Simulation summary

Experiment gives AgF2 (Pbca) a formation enthalpy of -354 kJ/mol (298.15 K). HSE06 gives orthorhombic argentic fluoride [#61] an E_f of -1.2 eV/atom.
r²SCAN+rVV10 predicts that orthorhombic K2Cd3As4 [#72] has an E_f of -0.4 eV/atom.
r2SCAN gives rhombohedral Fe2Co2Al [#166] an E_f of -0.3 eV/atom.
In experiments on Fe2Si (phase not stated), the formation enthalpy is -77.9 kJ/mol. PBE gives trigonal diiron silicide [#164] an E_f of -0.4 eV/atom.
PBE gives rhombohedral Cr3P3N8 [#166] an E_f of -0.3 eV/atom.
r²SCAN+U gives monoclinic K8Ni2Mo3O16 [#5] an E_f of -1.9 eV/atom.
r²SCAN+D4 gives triclinic Hg5O4I2 [#2] an E_f of -0.3 eV/atom.
r²SCAN+rVV10 predicts that cubic HgSc2S4 [#227] has an E_f of -1.7 eV/atom.